Simulation summary

Formula; Case; Functional; Remark; ¹⁷O quadrupole coupling constant (C_Q) [MHz]
a-InGaZnO4 obtained at a quenching rate of 270 K ps⁻¹; "O atom (bonded to 2 In, 1 Ga and 1 Zn; 2.61 Å from the defect) at an O vacancy holding two H (charge 0; as two H on metals; the missing O was bonded to 2 Ga and 1 Zn; nearest metals Zn at 1.8 Å, Ga at 2.0 Å, Ga at 2.2 Å, In at 3.6 Å and Zn at 3.7 Å)"; LAK on r2SCAN geometries; "such values missed their lab check; a learned potential made the glass; includes a lasting rearrangement of the glass"; 2.42